melt-quenched amorphous Cu$_{53}$Ta$_{16}$Zr$_{16}$B$_{15}$ by r2SCAN meta-GGA (remark: a learned potential made the glass; the density missed its lab check) → Young's modulus 105.025 GPa, mean coordination by solid-angle shells 11.657, mean bond length by solid-angle shells 2.67 Å
amorphous GeO2, C on O's site, mean over sites by HSE06 hybrid DFT (remark: this method missed its lab check; a learned potential made the glass) → vertical level above valence band (charge +1 to +2) 1.10 eV, vertical level below conduction band (charge +1 to +2) 4.13 eV, vertical level above valence band (charge -1 to 0) 1.77 eV, vertical level below conduction band (charge -1 to 0) 3.48 eV, vertical level above valence band (charge -2 to -1) 3.18 eV, vertical level below conduction band (charge -2 to -1) 2.09 eV
magnesium aluminate (space group P3m1) by r2SCAN meta-GGA → powder d 0.11 pm/V, largest d with pump and harmonic polarised alike 0.15 pm/V, Miller ratio 0.015 pm/V
Zr$_{6}$Mn$_{2}$Pt (space group Immm) by r²SCAN with spin–orbit coupling → magnetic anisotropy constant 0.047 MJ/m³, magnetic anisotropy energy 0.026 meV per magnetic atom
titanium dioxide-II (space group Pbcn), Ta-for-Ti substitution, under the most favorable growth conditions for the defect by r²SCAN with HSE06 band edges (remark: further charges may be stable) → formation energy with Fermi level in mid gap -1.29 eV
Y$_{6}$BS$_{5}$ (space group C2/m) by r2SCAN meta-GGA → width of hyperbolic range 0.00 eV
ThIrSi$_{3}$ (space group I4mm) by r2SCAN meta-GGA → field gradient Vzz (Ir) -4.34 ×10²¹ V/m², field gradient's asymmetry (Ir) 0.00
TiMo$_{2}$Se$_{4}$S$_{2}$ (space group P3m1) by HSE06 with spin–orbit coupling → undoped Seebeck coefficient (c, 300 K) 122 μV/K, undoped Seebeck coefficient (c, 600 K) 74 μV/K, undoped Seebeck coefficient (c, 900 K) 174 μV/K
C$_{18}$H$_{32}$CdN$_{6}$O$_{8}$ (space group C2), F-for-O substitution, Wyckoff 4c, x = 0.07, y = 0.29, z = 0.31, at equilibrium with the competing phases the host would decompose into by r²SCAN+rVV10 with HSE06 band edges → formation energy with Fermi level at valence band top (charge +1) -0.77 eV
BiOF(001)/Cu$_{2}$ZnGeTe$_{4}$(001) stack by r²SCAN+rVV10 with HSE06 band edges (remark: this method missed its lab check) → conduction offset (film less substrate) 0.87 eV
ordered Mg$_{0.5}$Zn$_{0.5}$Te (space group Pmn2$_{1}$) by r²SCAN+rVV10 → rms displacement at 298 K (Mg, a) 0.138 Å, rms displacement at 298 K (Mg, b) 0.133 Å, rms displacement at 298 K (Mg, c) 0.139 Å, rms displacement at 298 K (Zn, a) 0.132 Å, rms displacement at 298 K (Zn, b) 0.132 Å, rms displacement at 298 K (Zn, c) 0.134 Å
P21/m ZrSe3(001) on Pbcn BiVO4(010) by r²SCAN+rVV10 with HSE06 band edges (remark: this method missed its lab check) → conduction offset (film less substrate) -0.25 eV
Ti$_{12}$IrIn$_{3}$ (space group P4/mmm), iridium-193 Mössbauer spectra by r2SCAN meta-GGA → quadrupole splitting (Ir) 3.35 mm/s, field gradient Vzz (Ir) 21.7 ×10²¹ V/m², field gradient's asymmetry (Ir) 0.00
NaNd(SO$_{4}$)$_{2}$ (space group P$\bar{1}$), neutral Nd vacancy defect, μ_Nd at the Nd-rich limit by r2SCAN meta-GGA → unrelaxed formation energy 16.72 eV
AgNb$_{4}$P$_{2}$S$_{20}$ (space group C2/c) by HSE06 hybrid DFT → sizes of the largest moments within atomic spheres (Nb) 0.26 μB
ZnMnTeSe (space group R3m) by r²SCAN+rVV10 → rms displacement along one axis at 0 K (Zn) 0.050 Å, rms displacement along one axis at 0 K (Mn) 0.052 Å, rms displacement along one axis at 0 K (Te) 0.041 Å, rms displacement along one axis at 0 K (Se) 0.046 Å
Sr$_{3}$CuIrO$_{6}$ (space group C2/c) by r2SCAN meta-GGA → sizes of spin moments (with spin-orbit coupling, Ir) 0.26 μB, net spin moment (with spin-orbit coupling) 0.47 μB per formula unit
Hf$_{2}$Ti$_{4}$Au$_{3}$C$_{3}$ (space group C2/c) by r2SCAN meta-GGA → field gradient Vzz (Hf) 6.16 ×10²¹ V/m², field gradient's asymmetry (Hf) 0.19, quadrupole coupling size (Hf) 502 MHz, highest NQR line (Hf) 107 MHz
SrAuTeO$_{6}$ (space group C2), gold-197 Mössbauer spectra by r2SCAN meta-GGA → quadrupole splitting (Au) -1.11 mm/s, field gradient Vzz (Au) -9.64 ×10²¹ V/m², field gradient's asymmetry (Au) 0.72
Ti(SO3)2 (space group P21/c), at 300 K by r²SCAN+U → median lifetime (heat carriers along the best direction) 1.6 ps
Ga$_{2}$TiO$_{5}$ (space group P2$_{1}$), p-type conduction by r²SCAN with spin–orbit coupling → highest power factor over relaxation time (900 K) 16 ×10¹⁰ W/(m K² s)
CaLaZn (space group I4mm) by r2SCAN meta-GGA → magnetic moment 0.00 μB/atom
Ba$_{2}$GaNbO$_{6}$ (space group Fm$\bar{3}$m), antisite Nb on the Ga sublattice by r²SCAN with HSE06 band edges (remark: further charges may be stable) → transition level above valence band (+2/+1) 3.87 eV, transition level below conduction band (+2/+1) 0.94 eV, transition level above valence band (+1/0) 3.96 eV, transition level below conduction band (+1/0) 0.85 eV, transition level above valence band (0/-1) 4.00 eV, transition level below conduction band (0/-1) 0.81 eV
glassy Te$_{38}$Ge$_{31}$Sb$_{23}$As$_{8}$ by r²SCAN with HSE06's shift (remark: a learned potential made the glass; this method failed a lab check: Tauc gap, between like materials) → theoretical Tauc gap 0.380 eV